| Crystal | Space group | Theory | Result |
|---|---|---|---|
| Ti2VNiIr2Al2 | P-4m2 | DFT (r2SCAN) | enthalpy of formation -0.88 eV atom⁻¹ |
| PdPt4Cu | P4/mmm | DFT (r2SCAN) | normalized volume derivative of the magnetic moment, (V/M)(dM/dV) 6.61; bulk modulus −V(∂P/∂V) 233 GPa |
| BaCu3Al2 | Cmcm | DFT (r2SCAN) | L* value 78; CIELAB a* (+ red, − green) 0.00; CIE b* 4; C*ab 4 |
| scheelite-type PrAsO4 | - | DFT (r2SCAN) | electron occupation of the 5d subshell per praseodymium atom 1.1; occupied Pr 5d band center relative to the valence band maximum -2.82 eV; electron occupation of the 4s subshell per arsenic atom 0.6; occupied As 4s band center relative to the valence band maximum -7.95 eV; electron occupation of the 4p subshell per arsenic atom 1.2; occupied As 4p band center relative to the valence band maximum -4.47 eV |
| C10H11NO3S | P-1 | r2SCAN+rVV10 | V/N 9.2 Å³/atom |
| KAu2AsS4 | I222 | r2SCAN+rVV10 shifted to the HSE06 gap | refractive index na at 589 nm 2.84; index of refraction for b-polarized light (589 nm) 2.80; real part of the refractive index for E ∥ c at 589 nm 2.59 |
| Sr2GeSe2S2 | Ama2 | r2SCAN+rVV10 shifted to the HSE06 gap | direct optical absorption onset E_onset at 1 μm⁻¹ 3.79 eV; computed absorption onset relative to the band gap 0.58 eV; direct optical absorption onset E_onset at 10 μm⁻¹ 3.96 eV; direct absorption coefficient at 589 nm 0.00 per μm; maximum theoretical PV efficiency for a 0.5-micrometer-thick absorber (direct absorption only) 0.4 % |
| ZnMn2O4 | I41/a | r2SCAN+U | mean Bader basin volume V_Bader of Zn 10.8 Å³; mean Bader basin volume V_Bader of Mn 7.8 Å³; mean Bader basin volume V_Bader of O 12.2 Å³ |
| C14H6F8Si | C2/c | r2SCAN+rVV10 | enthalpy of formation -0.56 eV atom⁻¹ |
| YPdPtIn | P63mc | DFT (r2SCAN) | Fermi-level DOS including spin-orbit effects 0.59 per eV per atom |
| Ti6Sn2P | P-62m | DFT (r2SCAN) | enthalpy of formation -0.67 eV atom⁻¹ |
| Ag2FeBr4 | I-42m | r2SCAN+U+rVV10 shifted to the HSE06 gap | static refractive index n(0) 1.93; optical dielectric constant 3.73; refractive index at 589 nm 1.99; long-wavelength birefringence 0.027; birefringence at a wavelength of 589 nm 0.032; νd 19 |
| Ba2PdCu | P21/m | DFT (r2SCAN) | computed energy band gap 0.00 eV |
| Ca2Cu4In3 | Cmce | DFT (r2SCAN) | (ρλ)_max (worst transport axis) 17.4 ×10⁻¹⁶ Ω m² |
| Al2Te2Se | Imm2 | r2SCAN+rVV10 | selenium electric field gradient (Vzz) -22.6 ×10²¹ V/m²; η of the EFG at Se 0.54 |
| C15H20N2O3 | Cc | r2SCAN with spin–orbit coupling | r²SCAN energy gap with spin-orbit interaction 3.72 eV |